First-principles data

r2SCAN meta-GGA gives a neutral Ta vacancy (site 3 of 4) in Ta2NbCN2 (Cm) (36-atom cell, from the pure elements) an E_f of 3.87 eV.
r2SCAN meta-GGA gives a neutral Ta-on-Cu antisite in TaCuGe (Pnma) (24-atom cell, from the pure elements) an E_f of 1.01 eV.
DFT-LDA gives the v_Ba (q = 0) defect in tetragonal Ba2V5O9 (No. 123) (relative to the pure elements, supercell of 32 atoms) (remark: doubtful: it includes the strain energy of another functional's geometry) an E_f of 6.18 eV.
r2SCAN meta-GGA predicts that the Ba_Ca (q = 0) defect (next to 12 Al, 3 Ba and 1 Ca) in rhombohedral BaCa3Al8 (No. 160) (relative to the pure elements, supercell of 48 atoms) has an E_f of 0.33 eV.
DFT-LDA gives a neutral Cd-on-Zn antisite in Mg3Cd3Zn2O8 (C2/m) (32-atom cell, from the pure elements) (remark: doubtful: it includes the strain energy of another functional's geometry) an E_f of 0.78 eV.
r2SCAN meta-GGA predicts that the V_Sn (q = 0) defect in tetragonal SrAu2ZnSn (No. 119) (relative to the pure elements, supercell of 25 atoms) has an E_f of 1.28 eV.
DFT-LDA predicts that the Sn_S (q = 0) defect (site 1 of 8) in trigonal ZrTi2SnS8 (No. 156) (relative to the pure elements, supercell of 36 atoms) (remark: doubtful: it includes the strain energy of another functional's geometry) has an E_f of 1.66 eV.
BEEF-vdW predicts that the V_S (q = 0) defect (site 3 of 6) in monoclinic Cd2ZnS3 (No. 8) (relative to the pure elements, supercell of 36 atoms) has an E_f of 2.48 eV.
r2SCAN meta-GGA predicts that the V_Rh (q = 0) defect in cubic LiZrRhSn (No. 216) (relative to the pure elements, supercell of 32 atoms) has an E_f of 3.84 eV.
HSE06 hybrid DFT predicts that the V_In (q = 0) defect (site 2 of 5) in monoclinic In5GaAs2Sb4 (No. 6) (relative to the pure elements, supercell of 24 atoms) (remark: doubtful: it includes the strain energy of another functional's geometry) has an E_f of 0.55 eV.
HSE06 hybrid DFT gives the V_S (q = 0) defect (site 4 of 4) in triclinic HgZn5S4Se2 (No. 1) (relative to the pure elements, supercell of 24 atoms) (remark: doubtful: it includes the strain energy of another functional's geometry) an E_f of 2.08 eV.
r2SCAN meta-GGA gives the V_Ag (q = 0) defect (next to 10 Ag and 2 Sn) in cubic Ag7Sn (No. 225) (in the silver-rich limit, using a cell of 32 atoms) an E_f of 0.67 eV.
r2SCAN+D3(BJ)-ATM+SOC predicts that the Te_Se (q = 0) defect in cubic Zn4SeTe3 (No. 215) (relative to the pure elements, supercell of 32 atoms) (remark: doubtful: it includes the strain energy of another functional's geometry) has an E_f of 0.42 eV.
vdW-DF2 gives a neutral Fe-on-Co antisite in Ti2FeCoSb2 (I-42d) (24-atom cell, from the pure elements) (remark: doubtful: it includes the strain energy of another functional's geometry) an E_f of 0.96 eV.
r2SCAN+D3(BJ) gives the V_Zn (q = 0) defect (site 1 of 2) in tetragonal MgZnO2 (No. 113) (relative to the pure elements, supercell of 32 atoms) an E_f of 6.37 eV.
PET-OMat-S (machine-learned potential) gives the Ni_Ag (q = 0) defect in monoclinic NiAgS4 (No. 13) (relative to the pure elements, supercell of 24 atoms) an E_f of 0.05 eV.
HSE06 hybrid DFT gives the H_i (q = 0) defect in cubic MgGa12 (No. 204) (in the magnesium-rich limit, using a cell of 26 atoms) (remark: doubtful: it includes the strain energy of another functional's geometry) an E_f of 0.94 eV.
r2SCAN meta-GGA gives the V_N (q = 0) defect (next to 2 Nb) in orthorhombic YNbN2 (No. 62) (relative to the pure elements, supercell of 32 atoms) an E_f of 3.36 eV.
r2SCAN+rVV10+SOC gives the V_Sc (q = 0) defect in tetragonal MgSc2Hf (No. 123) (relative to the pure elements, supercell of 48 atoms) (remark: doubtful: it includes the strain energy of another functional's geometry) an E_f of 2.27 eV.
vdW-DF3-opt2 gives the Ca_Bi (q = 0) defect (site 1 of 2) in rhombohedral Ca3BiO6 (No. 148) (relative to the pure elements, supercell of 40 atoms) (remark: doubtful: it includes the strain energy of another functional's geometry) an E_f of 1.63 eV.
DFT (PBEsol) gives the V_Pt (q = 0) defect (site 1 of 5) in tetragonal Y3Pt12Ga (No. 123) (relative to the pure elements, supercell of 32 atoms) an E_f of 1.93 eV.
SevenNet-0 (machine-learned potential) predicts that a neutral Ga vacancy (4-fold site) in Ga3S4 (I41/amd) (28-atom cell, S-rich) has an E_f of -1.97 eV.
r2SCAN meta-GGA gives the V_Ni (q = 0) defect (site 1 of 3) in monoclinic CoPtNi3Al3 (No. 6) (relative to the pure elements, supercell of 24 atoms) an E_f of 0.94 eV.
SCAN gives the V_Ba (q = 0) defect in cubic Ba2OsH6 (No. 225) (relative to the pure elements, supercell of 36 atoms) (remark: doubtful: it includes the strain energy of another functional's geometry) an E_f of 5.84 eV.
PET-OMAD-S+D3(BJ) (machine-learned potential) predicts that the V_Ga (q = 0) defect (site 1 of 3) in monoclinic GaAlAs2 (No. 6) (relative to the pure elements, supercell of 48 atoms) has an E_f of 3.18 eV.
rVV10 gives a neutral Ti-on-Hf antisite (site 2 of 3) in Hf3TiSSe7 (P3m1) (36-atom cell, from the pure elements) an E_f of 0.64 eV.
HSE06 hybrid DFT gives the N_i (q = 0) defect in monoclinic In3Ga2N5 (No. 8) (relative to the pure elements, supercell of 30 atoms) (remark: doubtful: it includes the strain energy of another functional's geometry) an E_f of 3.49 eV.
PET-OMat-S (machine-learned potential) predicts that the V_Pd (q = 0) defect (next to 12 Pd) in orthorhombic Pd5Si (No. 63) (in the silicon-rich limit, using a cell of 36 atoms) has an E_f of 0.65 eV.
DFT-LDA gives a neutral O vacancy in Nb5Pt3O (P63/mcm) (36-atom cell, from the pure elements) (remark: doubtful: it includes the strain energy of another functional's geometry) an E_f of 4.84 eV.
r2SCAN meta-GGA predicts that the La_i (q = 0) defect in tetragonal LaSc3Zn4 (No. 123) (relative to the pure elements, supercell of 32 atoms) has an E_f of 3.30 eV.
DFT-LDA gives the Ag_i (q = 0) defect in tetragonal CaPd2Ag4 (No. 139) (relative to the pure elements, supercell of 28 atoms) (remark: doubtful: it includes the strain energy of another functional's geometry) an E_f of 2.04 eV.
r2SCAN+SOC gives the V_Ba (q = 0) defect in tetragonal Ba2Au3InGa4 (No. 115) (relative to the pure elements, supercell of 30 atoms) (remark: doubtful: it includes the strain energy of another functional's geometry) an E_f of 3.56 eV.